First-principles data

encounter complex of NiCl₂ and N₂H₄ en route to the oxidative-addition product Ni(NH₂)₂Cl₂ in the gas phase, triplet by ωB97X-D3(BJ) -> entropy at 298 K and 1 bar relative to the separated reactants -130.6 J/(mol K), total Hirshfeld charge on the first reactant's atoms -0.26 e, net spin population on the first reactant's atoms 1.91
α-cristobalite SiO2(101) with 4.9 single silanols per nm², reaction O-SiMe3* + Ta(NMe2)5 → O-Ta(NMe2)4* + SiMe3(NMe2) (inhibitor's displacement; following O-H* + SiMe3(NMe2) → O-SiMe3* + HNMe2; the grafted Si is bonded to one O of the surface), 1.63 nm² cell by ωB97M-V//r²SCAN+rVV10 (remark: not checked against measurements) -> adsorption energy before reaction (negative if bound) -1.05 eV, reaction energy (from the separated reactants to the separated products) -0.34 eV, reaction energy (from the separated reactants to the separated products, at the best site found) -0.45 eV, reaction energy (from the separated reactants to the adsorbed products, before desorption) -0.83 eV, desorption energy of the gaseous product 0.49 eV